Calculated properties

When Al (aluminium) (#225) ((110)[001] shear loading, all other σij = 0) is calculated with r2SCAN meta-GGA (remark: past the first instability in r2SCAN), the lowest phonon frequency (over a small supercell's wavevectors without the translations, negative if imaginary, at 21% shear strain) is -1.37 THz, the lowest phonon frequency (over a small supercell's wavevectors without the translations, negative if imaginary, at 24.5% shear strain) is -2.99 THz and the lowest phonon frequency (over a small supercell's wavevectors without the translations, negative if imaginary, at 28% shear strain) is -3.88 THz.
When Au (gold) (#225) ((111)[-1-12] shear loading, all other σij = 0) is calculated with r2SCAN meta-GGA (remark: past the first instability in r2SCAN), the lowest phonon frequency (over a small supercell's wavevectors without the translations, negative if imaginary, at 10.5% shear strain) is 0.94 THz and the lowest phonon frequency (over a small supercell's wavevectors without the translations, negative if imaginary, at 12.2% shear strain) is 0.80 THz.
When Ta (elemental tantalum) (#229) (compressive loading in the [111] direction, uniaxial stress state) is calculated with r2SCAN meta-GGA (remark: past the first instability in r2SCAN), the lowest phonon frequency (over a small supercell's wavevectors without the translations, negative if imaginary, at 10% compressive strain) is -0.79 THz, the lowest phonon frequency (over a small supercell's wavevectors without the translations, negative if imaginary, at 12% compressive strain) is -1.81 THz, the lowest phonon frequency (over a small supercell's wavevectors without the translations, negative if imaginary, at 20% compressive strain) is -2.55 THz and the lowest phonon frequency (over a small supercell's wavevectors without the translations, negative if imaginary, at 30% compressive strain) is -5.46 THz.
When W (wolfram) (#229) ([100] tensile test at a constant confining pressure of 8 GPa, other stresses relaxed, stress and strain measured from the hydrostatically compressed state) is calculated with r2SCAN meta-GGA, the lowest phonon frequency (over a small supercell's wavevectors without the translations, negative if imaginary, at 12.5% tensile strain) is 2.38 THz.
We ran r2SCAN meta-GGA on LiNbO3 (lithium metaniobate) (#161) (LiNbO3-type, uniaxial compression along [2-1-10], other stress components relaxed) and found that its lowest phonon frequency (over a small supercell's wavevectors without the translations, negative if imaginary, at 14% compressive strain) is 2.47 THz.
When WSi2 (tungsten silicide) (#139) (C11b structure, uniaxial tension along [100], all other stress components relaxed) is calculated with r2SCAN meta-GGA, the lowest phonon frequency (over a small supercell's wavevectors without the translations, negative if imaginary, at 10% tensile strain) is 2.60 THz and the lowest phonon frequency (over a small supercell's wavevectors without the translations, negative if imaginary, at 12.5% tensile strain) is 1.44 THz.
When Si3N4 (trisilicon tetranitride) (#176) (β-Si3N4 type, strained along the (10-10) normal, no transverse cell relaxation) is calculated with r2SCAN meta-GGA, the lowest phonon frequency (over a small supercell's wavevectors without the translations, negative if imaginary, at 18% tensile strain) is 5.05 THz.
We ran r2SCAN meta-GGA on RuAl (ruthenium monoaluminide) (#221) (hydrostatic tensile loading) (remark: run without spin, though a magnetic state lies lower at the highest stress; past the first instability in r2SCAN) and found that its lowest phonon frequency (over a small supercell's wavevectors without the translations, negative if imaginary, at 12% mean linear strain) is -0.59 THz.
When Mo (molybdenum) (#229) (under uniaxial tension along [210], all other stress components relaxed) is calculated with r2SCAN meta-GGA, the lowest phonon frequency (over a small supercell's wavevectors without the translations, negative if imaginary, at 12.5% tensile strain) is 2.76 THz.
We ran r2SCAN meta-GGA on Ir (iridium) (#225) ((111)[11-2] shear at a constant hydrostatic pressure of 4 GPa, other stress components relaxed, stress and strain relative to the hydrostatic state) (remark: past the first instability in r2SCAN) and found that its lowest phonon frequency (over a small supercell's wavevectors without the translations, negative if imaginary, at 12.2% shear strain) is -1.32 THz.
We ran r2SCAN meta-GGA on Ga2O3 (gallium sesquioxide) (#12) (β-Ga2O3 structure type with b < c < a and β = 104°, under (010) biaxial tension, equal in-plane strains, zero out-of-plane normal stress) (remark: past the first instability in r2SCAN) and found that its lowest phonon frequency (over a small supercell's wavevectors without the translations, negative if imaginary, at 8% biaxial strain) is 1.88 THz.
When InP (indium monophosphide) (#216) (compressive loading in the [111] direction, uniaxial stress state) is calculated with r2SCAN meta-GGA, the lowest phonon frequency (over a small supercell's wavevectors without the translations, negative if imaginary, at 20% compressive strain) is 1.27 THz.
We ran r2SCAN meta-GGA on GaAs (gallium monoarsenide) (#216) ((110) equi-biaxial tensile straining with free Poisson relaxation perpendicular to the plane) and found that its lowest phonon frequency (over a small supercell's wavevectors without the translations, negative if imaginary, at 14% biaxial strain) is 1.58 THz.
When C (Fd-3m) (in uniaxial strain normal to (100), lateral lattice held) is calculated with r2SCAN meta-GGA (remark: past the first instability in r2SCAN), the lowest phonon frequency (over a small supercell's wavevectors without the translations, negative if imaginary, at 33% tensile strain) is -4.53 THz.
When CoSi2 (Fm-3m) (fluorite-type structure, under a constant hydrostatic pressure of 8 GPa, in tension along [111], other stresses relaxed, stress and strain counted from the hydrostatic state) is calculated with r2SCAN meta-GGA (remark: the structure may change to another form before the highest stress; past the first instability in r2SCAN), the lowest phonon frequency (over a small supercell's wavevectors without the translations, negative if imaginary, at 25% tensile strain) is -1.72 THz and the lowest phonon frequency (over a small supercell's wavevectors without the translations, negative if imaginary, at 30% tensile strain) is -3.42 THz.
When AlN (P63mc) (wurtzite structure, in shear on (10-11) along [-12-10], other stresses relaxed) is calculated with r2SCAN meta-GGA, the lowest phonon frequency (over a small supercell's wavevectors without the translations, negative if imaginary, at 24.5% shear strain) is 4.53 THz.